Simulation summary

r²SCAN run on Cu2ZnGeO4 [No. 13] finished: ΔEf = -1.3 eV atom⁻¹
r2SCAN+rVV10 run on Sn4Se3S5 [Cm] finished: net spin moment = 0.0 μB per atom
r²SCAN run on Be5Ge2Si3N10 [No. 4] finished: bulk elastic modulus = 230 GPa
r²SCAN run on B1 zirconium monocarbide finished: density ρ = 6.56 g/cm³, formation energy ΔEcp relative to the most competing phases = -65 meV/atom, E_coh per atom = 7.65 eV atom⁻¹, N(EF) = 0.13 per eV per atom; vs experiment: density = 6.6 g/cm³ (cubic face-centered), cohesive energy = 7.93 eV per atom (NaCl type)
r²SCAN run on ScZrFe2RuAl [Cmc21] finished: density ρ = 6.64 g/cm³, formation energy ΔEcp relative to the most competing phases = 42 meV/atom, E_coh per atom = 5.25 eV atom⁻¹, N(EF) = 0.53 per eV per atom
r²SCAN run on (311)-oriented PdRuO4 surface [No. 65] finished: WF = 6.2 eV
r2SCAN+rVV10 run on KTi8Nb4TlPb2Sn3 [C2/m] finished: net spin moment = 0.0 μB per atom
r²SCAN run on Ti4C3Bi [P21/m] finished: density ρ = 5.99 g/cm³, formation energy ΔEcp relative to the most competing phases = 71 meV/atom, E_coh per atom = 6.26 eV atom⁻¹, N(EF) = 0.28 per eV per atom
r²SCAN run on NaLiO [No. 129] finished: calculated VBM–CBM gap = 3.8 eV
r²SCAN run on Ti4Sb3Te [No. 194] finished: elastic shear modulus = 48 GPa, elastic modulus = 121 GPa
r2SCAN+rVV10 run on Y2HfO4F2 [No. 164] finished: calculated minimum direct band gap = 4.99 eV
r²SCAN run on OsGe [No. 198] finished: density ρ = 14.81 g/cm³, formation energy ΔEcp relative to the most competing phases = 170 meV/atom, E_coh per atom = 5.88 eV atom⁻¹